DFT results

compound	space group	case	theory	remark	result
Sn$_4$Ge$_3$Si$_3$	Cm, #8	neutral vacancy on the Sn sublattice (V$_{\mathrm{Sn}}$) (next to 4 Ge), periodic cell with 30 atoms	PBEsol	-	near-Fermi-level density of states (DOS, window half-width ≈ 0.4 eV) 0.241 states/eV per atom
(11$\bar{2}$0) Sc$_4$InGaN$_2$ surface	P$\bar{6}$m2, #187	d$_{slab}$ = 8.0 Å	LDA	doubtful: it includes the strain energy of another functional's geometry	surface energy 1.66 J m-2
CaOBr	C2/m, #12	ultrathin sheet, layer count 3	rVV10	-	ionization potential 7.46 eV
Li$_4$CdP$_2$	R$\bar{3}$m, #166	neutral vacancy on the Li sublattice (V$_{\mathrm{Li}}$) (6-fold site), 28-atom supercell, elemental reference states	WC	doubtful: it includes the strain energy of another functional's geometry	energy of formation 2.03 eV
(100) Rh$_2$Pt surface	I4/mmm, #139	d$_{slab}$ = 8.1 Å	r2SCAN+SOC	-	near-Fermi-level density of states (DOS, window half-width ≈ 0.2 eV) 1.650 states/eV per atom
Mg$_6$RhAg	I4/mmm, #139	neutral vacancy on the Rh sublattice (V$_{\mathrm{Rh}}$), periodic cell with 72 atoms	r²SCAN	-	average outward displacement of the defect's nearest neighbors 0.027 Å; maximum atomic displacement in the host lattice 0.090 Å
(0001) MgMn$_2$F$_6$ surface	R$\bar{3}$, #148	d$_{slab}$ = 10.1 Å	HSE06	-	surface energy 0.17 J m-2
SrAgCrTe3	P21/m	(010) surface, 8.4 Å film	HSEsol	-	ionization potential 5.00 eV
PbHfO3	R3c	Al substituting for Pb, 1 in 6	HSE06	-	substitution energy -0.50 eV
IrCoPbO$_6$	P312, #149	neutral vacancy on the O sublattice (V$_{\mathrm{O}}$), periodic cell with 27 atoms	HSE06	doubtful: the cells may be in different spin or electronic states, so their differences needn't come from the stated change	total spin magnetic moment of the cell 6.127 μB
Hf6RuAl2	P-62m	-	vdW-DF3-opt2	-	near-Fermi-level density of states (DOS, window half-width ≈ 0.4 eV) 0.960 states/eV per atom
Sr$_2$Au$_4$ZnSi$_3$	C222, #21	substitutional Sn on the Si site (Sn$_{\mathrm{Si}}$) (5-fold site), on 1 of 9 sublattice sites	r2SCAN+SOC	doubtful: it includes the strain energy of another functional's geometry	substitution energy -0.16 eV